First-principles data

| crystal | symmetry | theory | result |
|---|---|---|---|
| RbBiCl4 | C2/c | r²SCAN+rVV10 | hole eff. mass (2° from [10−1]) 1.9 m₀; hole eff. mass (7° from [101]) 2.5 m₀; b-axis hole effective mass 4.7 m₀ |
| lithium copper nitride (Li<sub>8</sub>CuN<sub>3</sub>) | C2/m | r2SCAN meta-GGA | b-axis hole effective mass 1.3 m₀; hole effective mass at 16° from the a axis 2.3 m₀; m<sub>h</sub>* (16° from c*) 3.3 m₀ |
| calcium iron iodide (CaFe<sub>2</sub>I<sub>8</sub>) | C2/m | r²SCAN+U+rVV10 | b-axis hole effective mass 1.3 m₀; m<sub>h</sub>* (2° from c*) 8.0 m₀; hole effective mass at 2° from the a axis 20 m₀ |
| magnesium indium sulfide (MgIn<sub>2</sub>S<sub>4</sub>) | I-42m | r²SCAN+rVV10 | hole eff. mass (ab plane) 0.95 m₀; hole effective mass along the c axis 1.5 m₀ |
| K2Pb3Cl8 | C2/m | r²SCAN+rVV10 | valence-band hole effective mass at an angle of 12° to c 3.2 m₀; effective hole mass along a direction tilted 12° from the normal to the b–c plane 5.5 m₀; b-axis hole effective mass 6.2 m₀ |
| Te<sub>3</sub>Br | P-1 | r²SCAN+rVV10 | hole effective mass at 11° from the a axis 0.19 m₀; hole effective mass at 19° from the normal to the ac plane 0.50 m₀; m<sub>h</sub>* (6° from c*) 1.3 m₀ |
| actinium indium plutonium telluride (AcIn<sub>2</sub>PuTe<sub>4</sub>) | P2/m | r²SCAN+rVV10 | valence-band hole effective mass at an angle of 3° to c 0.38 m₀; b-axis hole effective mass 0.57 m₀; effective hole mass along a direction tilted 3° from the normal to the b–c plane 0.65 m₀ |
| tin oxide (Sn<sub>3</sub>O<sub>4</sub>) | Pbam | r2SCAN meta-GGA | hole effective mass along the c axis 0.57 m₀; b-axis hole effective mass 1.0 m₀; a-axis hole mass m<sub>h</sub>,a 1.5 m₀ |
| sodium lead thorium sulfide (Na<sub>2</sub>Pb<sub>3</sub>ThS<sub>6</sub>) | C2/m | r²SCAN+rVV10 | hole eff. mass (15° from [101]) 0.36 m₀; hole eff. mass (16° from [10−1]) 0.67 m₀; b-axis hole effective mass 0.88 m₀ |
| calcium indium nitride (Ca<sub>3</sub>InN<sub>3</sub>) | Cmcm | r2SCAN meta-GGA | b-axis hole effective mass 0.30 m₀; hole effective mass along the c axis 1.3 m₀; a-axis hole mass m<sub>h</sub>,a 6.3 m₀ |
| yttrium silver molybdenum oxide (YAgMo<sub>2</sub>O<sub>8</sub>) | P-1 | r2SCAN meta-GGA | effective hole mass along a direction tilted 13° from the normal to the b–c plane 1.1 m₀; valence-band hole effective mass at an angle of 18° to c 2.1 m₀; hole eff. mass (24° from [011]) 32 m₀ |
| NaCu3Te2 | R-3m | r2SCAN meta-GGA | hole eff. mass (ab plane) 0.87 m₀; hole effective mass along the c axis 3.9 m₀ |
| monoclinic CsPaOS₂ | P2₁/m | r²SCAN+rVV10 | m<sub>h</sub>* (4° from c*) 2.2 m₀; b-axis hole effective mass 2.5 m₀; hole effective mass at 4° from the a axis 12 m₀ |
| La20Cu9O40 | P-1 | r2SCAN meta-GGA | hole eff. mass (4° from [110]) 2.7 m₀; m<sub>h</sub>* (7° from c*) 20 m₀ |
| PbHF<sub>3</sub> | P2<sub>1</sub>/m | r2SCAN meta-GGA | a-axis hole mass m<sub>h</sub>,a 1.2 m₀; b-axis hole effective mass 2.4 m₀; effective mass of holes along c* 4.6 m₀ |
| magnesium nickel fluoride (MgNiF<sub>6</sub>) | R-3m | r²SCAN+U+rVV10 | hole eff. mass (ab plane) 9.2 m₀; hole effective mass along the c axis 11 m₀ |